Ba3 Nb2 O9 Ti1 [P3̄m1] / r²SCAN+U / max. atomic-sphere spin moment ms 0.27 μ_B
Fe5 Ir6 Ni1 [Cmmm] / DFT (r2SCAN) / max. atomic-sphere spin moment ms 3.35 μ_B
RbPbCrCl6 [P312] / r²SCAN+U+rVV10 / max. atomic-sphere spin moment ms 2.74 μ_B
Ti1 V7 [R3̄m] / DFT (r2SCAN) / max. atomic-sphere spin moment ms 1.06 μ_B / energy of the most stable non-altermagnetic spin configuration with respect to the most stable altermagnetic one -16 meV per magnetic atom
Br1 Fe1 O3 Sr2 [P4/nmm] / r²SCAN+U+rVV10 / max. atomic-sphere spin moment ms 3.76 μ_B
Cr3 In1 Se3 [P6₃/m] / DFT (r2SCAN) / max. atomic-sphere spin moment ms 3.26 μ_B
CaMn(CO3)2 [R-3] / r²SCAN+U / max. atomic-sphere spin moment ms 4.30 μ_B
B1 Bi1 Co2 O10 P2 [P2₁/m] / r²SCAN+U / max. atomic-sphere spin moment ms 2.63 μ_B / energy of the most stable non-altermagnetic spin configuration with respect to the most stable altermagnetic one -2.5 meV per magnetic atom
iron oxyfluoride (FeOF) [Pmmn] / r²SCAN+U+rVV10 / max. atomic-sphere spin moment ms 3.98 μ_B [experiment: FeOF (P42/mnm): ordered moment 4.8 μB (for Fe, 4.2 K)]
KCdCoCl5 [C2/c] / r²SCAN+U+rVV10 / max. atomic-sphere spin moment ms 2.59 μ_B
Mg1 Mn1 Se2 [R3̄m] / DFT (r2SCAN) / max. atomic-sphere spin moment ms 4.45 μ_B
ScFe6Ge4 [R-3m] / DFT (r2SCAN) / max. atomic-sphere spin moment ms 2.71 μ_B / energy of the most stable non-altermagnetic spin configuration with respect to the most stable altermagnetic one -312 meV per magnetic atom